First-principles data

According to r2SCAN meta-GGA, Na3ScF6 in R3 has a ΔEf of -3.54 eV per atom.
According to r2SCAN+rVV10, CsAlO₂ in Fd-3m, cubic has a compression modulus of 105 GPa.
According to HSE06 hybrid DFT, orthorhombic LaGaO₃ has a calculated energy gap of 5.51 eV. Measurements on LaGaO3 (Pnma) find a band gap of 4.4 eV (orthorhombic perovskite).
According to r2SCAN meta-GGA, SmPd₃Se₄ in Pm-3n, cubic (remark: 4f moments left out) has a net magnetic moment μ of 0.00 Bohr magnetons per atom.
According to HSE06 hybrid DFT, LiVMoO₆ in P2₁/m, monoclinic has a net magnetic moment μ of 0.00 Bohr magnetons per atom.
At the HSE06 hybrid DFT level, chalcostibite CuSbS₂ in Pnma, orthorhombic shows a calculated energy gap of 1.59 eV. In experiments on it, the band gap is 1.5 eV.
At the r2SCAN meta-GGA level, Ti₅Ga₃O in P6₃/mcm, hexagonal shows a ΔEf of -1.07 eV per atom.
At the r2SCAN meta-GGA level, Sm₃Rh₂Ge₃ in Cmcm, orthorhombic shows a modulus of rigidity (G) of 44 GPa and a Young's modulus of elasticity of 114 GPa.
According to the study of doping limits (r2SCAN+rVV10, against HSE06's band edges), NaGaTe₂ in I4/mcm, tetragonal has an n-type doping limit below the CBM of -0.175 eV and a VBM-referenced Fermi energy at the hole-doping limit of -0.24 eV.
At the r2SCAN+rVV10 level, the (01-12) surface of In2SnBr6 in R3 shows a γ_surf of 0.21 J m-2.
According to r2SCAN meta-GGA, neutral Vac_Se in LaSc₃Se₆ in P2₁/m, monoclinic has a change in net spin moment caused by a single vacancy of 0.00 μB.
At the r2SCAN+rVV10 level, pyrite-type RuS₂(201) surface shows a γ_surf of 1.95 J m-2.
According to r2SCAN meta-GGA, Ag₈Zn₂Ga(40-3) surface in C2/m, monoclinic has a workfunction of 4.27 eV.
According to r2SCAN+rVV10, LiEu2Mg in P4/mmm has a density of 4.31 g/cm³, an energy above the convex hull of competing phases of 34 meV/atom, a cohesive energy (E_coh) of 2.08 eV per atom and a N(EF) of 0.98 per eV per atom.
According to r2SCAN meta-GGA, Hf₄FeBi₂(110) surface in I4/mcm, tetragonal has a γ_surf of 0.80 J m-2.
At the r2SCAN+rVV10 level, PbSBr in C2/m, monoclinic shows a calculated energy gap of 1.55 eV.
According to GGA-PBEsol, Ca₃Ir₄Ge₄ in I-43m, cubic has a compression modulus of 132 GPa.
According to r2SCAN+rVV10, the (210) surface of half-Heusler LiBeSb in F-43m has a γ_surf of 1.10 J m-2.
According to r2SCAN+rVV10, Ca₃Bi₂Te₆(0001) surface in R-3m, rhombohedral has a VBM depth below vacuum of 5.83 eV.
According to r2SCAN+rVV10, PdSnSe₃(201) surface in C2/m, monoclinic has a γ_surf of 0.21 J m-2.
At the r2SCAN meta-GGA level, Sr₈Pd₂₃AuO₃₂(110) surface in I-4m2, tetragonal shows a γ_surf of 1.61 J m-2.
According to r2SCAN+rVV10, CsEuAsSe₃(011) surface in P2₁/c, monoclinic has a γ_surf of 0.39 J m-2.
According to r2SCAN meta-GGA, Y₄BSe₃ in Cmmm, orthorhombic has a modulus of rigidity (G) of 55 GPa and a Young's modulus of elasticity of 133 GPa.
According to r2SCAN+rVV10, IrSi₃P₃ in P1, triclinic has a ΔEf of -0.42 eV per atom.